{"formula": "monoclinic RhNiAs6", "sg": "C2/m", "xc": "r2SCAN, with faces that a learned potential relaxed and DFT didn't", "formation energy of a 5 nm particle, from slabs that a learned potential relaxed and DFT didn't [eV per atom]": -0.142}
{"formula": "monoclinic TaCoTe2", "sg": "P2_1/c", "xc": "r2SCAN+rVV10, with faces that a learned potential relaxed and DFT didn't", "formation energy of a 5 nm particle, from slabs that a learned potential relaxed and DFT didn't [eV per atom]": -0.183}
{"formula": "tetragonal BiIn2As", "sg": "I-42d", "case": "face: (0 0 1)", "xc": "r2SCAN+rVV10, with faces that a learned potential relaxed and DFT didn't", "formation energy of a 5 nm particle, from slabs that a learned potential relaxed and DFT didn't [eV per atom]": -0.033}
{"formula": "hexagonal Sn5Ti6", "xc": "r2SCAN, with faces that a learned potential relaxed and DFT didn't", "formation energy of a 5 nm particle, from slabs that a learned potential relaxed and DFT didn't [eV per atom]": -0.155}
{"formula": "SrCuF4", "sg": "I4/mcm", "xc": "r2SCAN+U, with faces that a learned potential relaxed and DFT didn't", "formation energy of a 5 nm particle, from slabs that a learned potential relaxed and DFT didn't [eV per atom]": -3.009}
{"formula": "YAlTeO6", "sg": "P-31c", "xc": "r2SCAN, with faces that a learned potential relaxed and DFT didn't", "formation energy of a 5 nm particle, from slabs that a learned potential relaxed and DFT didn't [eV per atom]": -2.474}
{"formula": "NdCr2Ge2N", "sg": "P4/mmm", "xc": "r2SCAN, with faces that a learned potential relaxed and DFT didn't", "formation energy of a 5 nm particle, from slabs that a learned potential relaxed and DFT didn't [eV per atom]": -0.461}
{"formula": "orthorhombic Zr3YN", "sg": "Pmn2_1", "xc": "r2SCAN, with faces that a learned potential relaxed and DFT didn't", "formation energy of a 5 nm particle, from slabs that a learned potential relaxed and DFT didn't [eV per atom]": -0.457}
{"formula": "monoclinic NiZr2P", "sg": "P2_1/m", "xc": "r2SCAN, with faces that a learned potential relaxed and DFT didn't", "formation energy of a 5 nm particle, from slabs that a learned potential relaxed and DFT didn't [eV per atom]": -0.802}
{"formula": "orthorhombic Sc5Si6", "sg": "Cmmm", "xc": "r2SCAN+rVV10, with faces that a learned potential relaxed and DFT didn't", "formation energy of a 5 nm particle, from slabs that a learned potential relaxed and DFT didn't [eV per atom]": -0.586}
{"formula": "yavapaiite-type BaGeP2O8", "xc": "r2SCAN+rVV10, with faces that a learned potential relaxed and DFT didn't", "formation energy of a 5 nm particle, from slabs that a learned potential relaxed and DFT didn't [eV per atom]": -2.517}
{"formula": "modderite (CoAs)", "xc": "r2SCAN, with faces that a learned potential relaxed and DFT didn't", "formation energy of a 5 nm particle, from slabs that a learned potential relaxed and DFT didn't [eV per atom]": -0.046}
{"formula": "D022 Pd3V", "xc": "r2SCAN, with faces that a learned potential relaxed and DFT didn't", "formation energy of a 5 nm particle, from slabs that a learned potential relaxed and DFT didn't [eV per atom]": -0.012}
{"formula": "Ca2Bi2Se5", "sg": "Pnma", "xc": "r2SCAN+rVV10, with faces that a learned potential relaxed and DFT didn't", "formation energy of a 5 nm particle, from slabs that a learned potential relaxed and DFT didn't [eV per atom]": -1.110}
{"formula": "orthorhombic Mn2B3", "sg": "Cmcm", "case": "face: (0 1 0)", "xc": "r2SCAN, with faces that a learned potential relaxed and DFT didn't", "formation energy of a 5 nm particle, from slabs that a learned potential relaxed and DFT didn't [eV per atom]": -0.192}
{"formula": "cubic ZrB12", "sg": "Fm-3m", "case": "face: (1 0 0)", "xc": "r2SCAN, with faces that a learned potential relaxed and DFT didn't", "formation energy of a 5 nm particle, from slabs that a learned potential relaxed and DFT didn't [eV per atom]": -0.039}